Calculated properties

Q: What does DFT-r2SCAN give for Cd2HgSeTe2 [I-4m2, tetragonal]?
A: The Hill shear modulus is 14.40 GPa, the Young's modulus (Voigt–Reuss–Hill average) is 38.93 GPa, the elastic stiffness constant C11 is 68.39 GPa, the elastic stiffness constant C12 is 26.25 GPa and the elastic stiffness constant C13 is 38.03 GPa.

Q: What does DFT-PBEsol give for half-Heusler YNiBi [F-43m, cubic]?
A: The Hill shear modulus is 55.03 GPa, the Young's modulus (Voigt–Reuss–Hill average) is 136.9 GPa, the elastic stiffness constant C11 is 183.3 GPa, the elastic stiffness constant C12 is 41.93 GPa and the elastic stiffness constant C44 is 46.51 GPa.

Q: What does GFN1-xTB (tight binding) give for InGa2PAs2 [Imm2]?
A: The Hill shear modulus is 29.08 GPa, the Young's modulus (Voigt–Reuss–Hill average) is 75.87 GPa, the ν_VRH is 0.304, the Vickers hardness HV from an empirical formula is 4.392 GPa, the longitudinal wave velocity of the polycrystalline aggregate is 4.540 km/s and the transverse acoustic velocity vT in polycrystalline form is 2.408 km/s.

Q: What does PET-OMat-S (machine-learned potential) give for Ta2Nb2ZrWN6 [P-6, hexagonal]?
A: The Hill shear modulus is 157.9 GPa, the Young's modulus (Voigt–Reuss–Hill average) is 398.9 GPa, the elastic stiffness constant C11 is 464.9 GPa, the elastic stiffness constant C12 is 207.9 GPa, the elastic stiffness constant C13 is 151.9 GPa and the elastic stiffness constant C33 is 570.0 GPa.

Q: What does PET-OMat-S (machine-learned potential) give for Li4AuInPb2 [R-3m]?
A: The Hill shear modulus is 15.22 GPa, the Young's modulus (Voigt–Reuss–Hill average) is 40.38 GPa, the elastic stiffness constant C11 is 67.66 GPa, the elastic stiffness constant C12 is 27.47 GPa, the elastic stiffness constant C13 is 20.96 GPa and the elastic stiffness constant C33 is 75.63 GPa.

Q: What does DFT (LDA) give for In2GaSb3 [I-4m2, tetragonal] (remark: doubtful)?
A: The Hill shear modulus is 23.69 GPa, the Young's modulus (Voigt–Reuss–Hill average) is 61.21 GPa, the elastic stiffness constant C11 is 83.12 GPa, the elastic stiffness constant C12 is 25.52 GPa, the elastic stiffness constant C13 is 37.93 GPa and the elastic stiffness constant C33 is 71.99 GPa.

Task: estimate the MACE-MPA-0 (machine-learned potential) result for CrMoB2 [I-4m2, tetragonal].
Answer: Hill shear modulus 188.2 GPa, Young's modulus (Voigt–Reuss–Hill average) 469.8 GPa, elastic stiffness constant C11 523.0 GPa, elastic stiffness constant C12 173.0 GPa, elastic stiffness constant C13 220.8 GPa and elastic stiffness constant C33 527.7 GPa

Q: What does DFT-PBEsol give for ZnMgFeH6 [F-43m]?
A: The Hill shear modulus is 49.73 GPa, the Young's modulus (Voigt–Reuss–Hill average) is 127.1 GPa, the elastic stiffness constant C11 is 164.8 GPa, the elastic stiffness constant C12 is 60.97 GPa and the elastic stiffness constant C44 is 48.31 GPa.

Q: What does PET-OMat-S (machine-learned potential) give for MoCuAl10 [R-3, rhombohedral]?
A: The Hill shear modulus is 30.37 GPa, the Young's modulus (Voigt–Reuss–Hill average) is 82.95 GPa, the elastic stiffness constant C11 is 144.5 GPa, the elastic stiffness constant C12 is 78.76 GPa, the elastic stiffness constant C13 is 71.05 GPa and the elastic stiffness constant C33 is 202.3 GPa.

Q: What does DFT-PBE give for GeSi5N8 [R-3m]?
A: The Hill shear modulus is 231.5 GPa, the Young's modulus (Voigt–Reuss–Hill average) is 544.3 GPa, the elastic stiffness constant C11 is 630.2 GPa, the elastic stiffness constant C12 is 125.5 GPa and the elastic stiffness constant C13 is 80.11 GPa.

Task: estimate the MACE-MPA-0 (machine-learned potential) result for Hf3Ti3NiAl2 [Amm2, orthorhombic].
Answer: Hill shear modulus 54.77 GPa and Young's modulus (Voigt–Reuss–Hill average) 143.2 GPa

Q: What does PET-OMAD-S (machine-learned potential) give for HfTa2Si3C6 [P3m1, trigonal]?
A: The Hill shear modulus is 72.73 GPa, the Young's modulus (Voigt–Reuss–Hill average) is 193.9 GPa, the elastic stiffness constant C11 is 332.9 GPa, the elastic stiffness constant C12 is 109.2 GPa, the elastic stiffness constant C13 is 128.7 GPa and the elastic stiffness constant C33 is 343.7 GPa.

Task: estimate the PBE+D3(BJ) result for In2Ga2AlSb5 [Imm2].
Answer: Hill shear modulus 25.07 GPa, Young's modulus (Voigt–Reuss–Hill average) 63.61 GPa, ν_VRH 0.269, Vickers hardness HV from an empirical formula 3.786 GPa, longitudinal wave velocity of the polycrystalline aggregate 3.878 km/s and transverse acoustic velocity vT in polycrystalline form 2.181 km/s

Task: estimate the DFT-PBEsol result for lithium zinc phosphide [F-43m, cubic].
Answer: Hill shear modulus 55.53 GPa, elastic stiffness constant C44 60.40 GPa and transverse acoustic velocity vT in polycrystalline form 3.837 km/s

In the lab, Ge (Fd-3m) shows a shear modulus of 54.8 GPa and a Young's modulus of 129 GPa.
Task: estimate the DFT-PBEsol result for germanium [I4/mmm, tetragonal] (remark: doubtful).
Answer: Hill shear modulus 36.39 GPa, Young's modulus (Voigt–Reuss–Hill average) 91.26 GPa, elastic stiffness constant C11 103.1 GPa, elastic stiffness constant C12 42.30 GPa, elastic stiffness constant C13 34.01 GPa and elastic stiffness constant C33 130.3 GPa

Task: estimate the SevenNet-l3i5 (machine-learned potential) result for CoIrCuAl [I-4m2, tetragonal].
Answer: Hill shear modulus 42.55 GPa, Young's modulus (Voigt–Reuss–Hill average) 119.2 GPa, elastic stiffness constant C11 238.1 GPa, elastic stiffness constant C12 228.5 GPa, elastic stiffness constant C13 159.9 GPa and elastic stiffness constant C33 244.3 GPa

Task: estimate the CHGNet 0.3.0 (machine-learned potential) result for B2 HfRu [Pm-3m].
Answer: Hill shear modulus 20.27 GPa, Young's modulus (Voigt–Reuss–Hill average) 58.87 GPa, elastic stiffness constant C11 230.8 GPa, elastic stiffness constant C12 194.2 GPa, elastic stiffness constant C44 21.71 GPa and ν_VRH 0.453

Q: What does PET-OMat-S (machine-learned potential) give for Co4NiSi10 [I4/m, tetragonal]?
A: The Hill shear modulus is 62.32 GPa, the Young's modulus (Voigt–Reuss–Hill average) is 165.9 GPa, the elastic stiffness constant C11 is 235.3 GPa, the elastic stiffness constant C12 is 123.1 GPa, the elastic stiffness constant C13 is 132.3 GPa and the elastic stiffness constant C33 is 224.4 GPa.

Q: What does SevenNet-0 (machine-learned potential) give for HfSiN2O [Cm, monoclinic]?
A: The Hill shear modulus is 58.72 GPa, the Young's modulus (Voigt–Reuss–Hill average) is 148.6 GPa, the ν_VRH is 0.265, the longitudinal wave velocity of the polycrystalline aggregate is 5.623 km/s, the transverse acoustic velocity vT in polycrystalline form is 3.179 km/s and the elastic Debye temperature θD is 433.4 K.

Q: What does DFT-PBE give for InGaN2 [R-3m, rhombohedral]?
A: The Hill shear modulus is 54.92 GPa, the Young's modulus (Voigt–Reuss–Hill average) is 149.4 GPa, the elastic stiffness constant C11 is 270.8 GPa, the elastic stiffness constant C12 is 179.9 GPa and the elastic stiffness constant C13 is 80.97 GPa.

Task: estimate the PET-MAD-S 1.6 (machine-learned potential) result for NbMoO4 [Pmn21].
Answer: Hill shear modulus 90.57 GPa, Young's modulus (Voigt–Reuss–Hill average) 239.4 GPa, ν_VRH 0.321, longitudinal wave velocity of the polycrystalline aggregate 7.484 km/s, transverse acoustic velocity vT in polycrystalline form 3.839 km/s and elastic Debye temperature θD 569.0 K

Task: estimate the PET-OMat-S (machine-learned potential) result for Ag3Al5 [Amm2, orthorhombic].
Answer: Hill shear modulus 24.77 GPa and Young's modulus (Voigt–Reuss–Hill average) 67.30 GPa

Task: estimate the EAM (force field) result for Fe5CoNi4 [C2/m, monoclinic].
Answer: Hill shear modulus 49.75 GPa, Young's modulus (Voigt–Reuss–Hill average) 133.4 GPa, ν_VRH 0.340, longitudinal wave velocity of the polycrystalline aggregate 4.951 km/s, transverse acoustic velocity vT in polycrystalline form 2.436 km/s and elastic Debye temperature θD 362.4 K

Task: estimate the DFT-r2SCAN result for rock-salt BaS [Fm-3m].
Answer: Hill shear modulus 26.31 GPa, Young's modulus (Voigt–Reuss–Hill average) 65.90 GPa, elastic stiffness constant C11 99.41 GPa, elastic stiffness constant C12 16.85 GPa and elastic stiffness constant C44 19.30 GPa

Task: estimate the PET-OMat-S (machine-learned potential) result for Cs4PdNiBi4 [C2/m].
Answer: Hill shear modulus 4.85 GPa, Young's modulus (Voigt–Reuss–Hill average) 12.77 GPa, ν_VRH 0.316, longitudinal wave velocity of the polycrystalline aggregate 1.734 km/s, transverse acoustic velocity vT in polycrystalline form 0.900 km/s and elastic Debye temperature θD 85.94 K

Task: estimate the MACE-MPA-0 (machine-learned potential) result for Pb2SSe [Imma, orthorhombic].
Answer: Hill shear modulus 22.74 GPa, Young's modulus (Voigt–Reuss–Hill average) 58.64 GPa, frequency of the highest optical mode at Γ in the computed cell 191.1 cm-1 and relative energy E_rel (reference: R-3m ordering) 2.649 meV/atom

Task: estimate the GFN1-xTB (tight binding) result for In3P2As [P3m1, trigonal].
Answer: Hill shear modulus 20.97 GPa, Young's modulus (Voigt–Reuss–Hill average) 56.57 GPa, elastic stiffness constant C11 94.71 GPa, elastic stiffness constant C12 48.37 GPa, elastic stiffness constant C13 43.25 GPa and elastic stiffness constant C33 101.5 GPa

Q: What does PET-OMat-S (machine-learned potential) give for Zr2PtNi [P4/mmm, tetragonal]?
A: The Hill shear modulus is 14.97 GPa, the Young's modulus (Voigt–Reuss–Hill average) is 43.41 GPa, the elastic stiffness constant C11 is 152.4 GPa, the elastic stiffness constant C12 is 138.2 GPa, the elastic stiffness constant C13 is 143.2 GPa and the elastic stiffness constant C33 is 155.3 GPa.

Q: What does PET-OMat-S (machine-learned potential) give for TaNbWC3 [P-62m, hexagonal]?
A: The Hill shear modulus is 136.2 GPa, the Young's modulus (Voigt–Reuss–Hill average) is 352.1 GPa, the frequency of the highest optical mode at Γ in the computed cell is 768.9 cm-1 and the relative energy E_rel (reference: P-6 ordering) is -1.774 meV/atom.

Q: What does DFT-PBEsol give for Be5Pt [F-43m, cubic]?
A: The Hill shear modulus is 168.3 GPa, the Young's modulus (Voigt–Reuss–Hill average) is 381.9 GPa, the elastic stiffness constant C11 is 410.5 GPa, the elastic stiffness constant C12 is 56.09 GPa and the elastic stiffness constant C44 is 162.6 GPa.

Task: estimate the MACE-MPA-0 (machine-learned potential) result for ZnSiCS [P3m1, trigonal].
Answer: Hill shear modulus 48.92 GPa, Young's modulus (Voigt–Reuss–Hill average) 127.9 GPa, elastic stiffness constant C11 168.4 GPa, elastic stiffness constant C12 65.21 GPa, elastic stiffness constant C13 74.43 GPa and elastic stiffness constant C33 250.2 GPa

Task: estimate the PET-OMat-S (machine-learned potential) result for Zn4S2TeSe [P-4m2, tetragonal].
Answer: Hill shear modulus 27.26 GPa, Young's modulus (Voigt–Reuss–Hill average) 70.48 GPa, elastic stiffness constant C11 102.9 GPa, elastic stiffness constant C12 23.29 GPa, elastic stiffness constant C13 44.85 GPa and elastic stiffness constant C33 78.39 GPa